DFT results

GeSiO4 (space group P2) by DFT (r2SCAN) -> average distance from Ge to its 4 nearest neighbors 1.737 angstrom
Si2GeO6 (space group C2) by DFT (PBEsol) (remark: doubtful) -> average distance from Ge to its 4 nearest neighbors 1.741 angstrom
GeSi2N4 (space group Pm, monoclinic) by DFT (LDA) -> average distance from Ge to its 4 nearest neighbors 1.812 angstrom
ordered Sn0.5Ge0.5O2 (space group C2, monoclinic) by DFT (PBE) -> average distance from Ge to its 4 nearest neighbors 1.768 angstrom
In2SiGeO7 (space group Cm) by DFT (PBE) -> average distance from Ge to its 4 nearest neighbors 1.765 angstrom, average distance from Si to its 4 nearest neighbors 1.650 angstrom
Sn2Si9Ge (space group Fmm2, orthorhombic) by DFT (r2SCAN) -> average distance from Ge to its 4 nearest neighbors 2.419 angstrom
SnSiGeO6 (space group P1) by DFT (PBEsol) (remark: doubtful) -> average distance from Ge to its 4 nearest neighbors 1.752 angstrom
SnSi4GeC4 (space group Cm) by DFT (PBE) -> average distance from Ge to its 4 nearest neighbors 2.327 angstrom, average distance from C to its 4 nearest neighbors 2.001 angstrom
Mg2SiGeN4 (space group Pc) by DFT (PBE) -> average distance from Ge to its 4 nearest neighbors 1.889 angstrom, average distance from Si to its 4 nearest neighbors 1.771 angstrom